Relaxed structures from a DFT study of the recoil ejection of Zr from the surface of initially bare monoclinic ZrO2(-111), then modified (O replaced by 2 F: 3.0 per nm²)

They can include metastable forms, forms that only their symmetry keeps from distorting, and reference structures, such as a clean host or a free molecule. Many lattices were held, and may come from another functional. Learned potentials proposed many of the starting structures, and made any amorphous part.

A slab (8 F, 68 O and 36 Zr atoms), relaxed in r2SCAN with the first 36 atoms held:
112
Lattice="11.9703 0 0 -4.9808 11.1149 0 0 0 23.6" pbc="T T F"
O 8.003 3.232 2
O 2.352 6.937 2
O -3.298 10.642 2
O 10.682 0.442 2.446
O 5.031 4.147 2.446
O -0.619 7.852 2.446
O 4.436 0.532 2.537
O -1.214 4.237 2.537
O 5.106 7.942 2.537
O 8.232 0.659 2.926
Zr 9.528 2.347 2.899
O 2.582 4.364 2.926
Zr 3.877 6.052 2.899
O -3.069 8.069 2.926
Zr -1.773 9.757 2.899
O 1.8 2.027 3.142
O 8.12 5.732 3.142
O 2.47 9.437 3.142
Zr 3.832 2.599 3.155
Zr -1.819 6.304 3.155
Zr 4.501 10.009 3.155
Zr 6.307 0.128 3.431
Zr 0.589 0.353 3.428
Zr 0.657 3.833 3.431
Zr 6.909 4.058 3.428
Zr 6.976 7.538 3.431
Zr 1.258 7.763 3.428
O 5.876 2.143 3.948
O 0.226 5.848 3.948
O 6.546 9.553 3.948
O -0.562 2.257 4.149
O 5.758 5.962 4.149
O 0.108 9.667 4.149
O 8.593 3.098 4.498
O 2.943 6.803 4.498
O -2.708 10.508 4.498
O 3.778 2.992 5.128
O 4.445 10.377 5.149
O -1.886 6.686 5.151
O 6.707 0.204 5.516
O 1.042 3.924 5.52
O 7.389 7.63 5.542
O 0.251 0.307 5.744
O 6.576 4.034 5.749
O 0.922 7.741 5.748
Zr 5.557 2.073 6.049
O 4.249 0.472 6.149
Zr -0.124 5.794 6.085
Zr 6.225 9.478 6.057
O -1.407 4.161 6.183
O 4.925 7.882 6.173
Zr -0.284 2.316 6.29
Zr 6.051 6.036 6.332
Zr 0.391 9.733 6.322
Zr 8.603 3.579 6.506
Zr 2.958 7.3 6.49
Zr -2.68 11.001 6.485
O 9.755 1.72 6.611
O 4.117 5.439 6.62
O -1.545 9.149 6.607
Zr 2.795 3.88 6.746
Zr 8.443 0.159 6.786
Zr -2.806 7.544 6.84
O 1.776 1.905 7.071
O 8.104 5.595 7.148
O 2.46 9.304 7.124
O 7.304 1.978 7.291
O 1.674 5.712 7.306
O -3.976 9.402 7.367
O 4.492 2.87 7.626
O -1.148 6.571 7.667
O 5.223 10.33 7.664
O -0.2 2.86 8.348
O 0.515 10.389 8.34
O 6.106 6.639 8.377
O 2.676 0.034 8.601
O 8.982 3.597 8.628
O 3.363 7.385 8.601
O 8.136 0.095 8.925
O 2.472 3.796 8.875
O -3.174 7.47 9.034
Zr 1.556 1.815 9.216
O 6.517 3.932 9.238
Zr 7.846 5.478 9.277
O 0.902 7.608 9.334
Zr 2.178 9.189 9.264
O 0.262 0.218 9.465
Zr 7.717 2.103 9.536
Zr 2.095 5.825 9.51
F -1.343 9.033 9.539
Zr -3.623 9.515 9.495
Zr 4.566 3.353 9.568
Zr 5.238 10.743 9.622
Zr -1.035 6.901 9.816
Zr -1.271 3.517 9.899
Zr 4.994 7.287 9.929
Zr -0.609 11.113 9.884
O 5.774 1.55 9.988
O 0.208 5.185 10.011
O 4.167 5.297 10.087
O 6.49 8.961 10.05
O 9.82 1.605 10.171
O 3.317 1.813 10.314
O -2.321 5.304 10.282
O 4.006 9.197 10.282
F 0.956 10.021 10.845
F 0.434 2.605 10.853
F 6.684 6.299 10.868
F 2.779 7.027 11.088
F -2.517 10.418 11.052
F 8.033 3.129 11.22
F -1.152 7.526 11.648
